Simulation summary

- clean Ti(0001) surface, Mo atom (in Cl4Mo; bonded to 4 Cl, and to 3 Ti of the surface) of the adsorbed product of the step MoCl5 → MoCl4* + Cl*, coverage 0.84 per nm²: r2SCAN+rVV10 (remark: the product may have lower forms) smallest bonded Mo–Cl distance 2.49 angstrom, maximum bond distance r<sub>max</sub>(Mo–Cl) 2.58 angstrom, shortest adsorbate–surface Mo–Ti distance 2.39 angstrom, longest Mo–Ti bond length to the surface 2.67 angstrom, height above the topmost non-hydrogen atom of the adsorbate-free surface 1.8 angstrom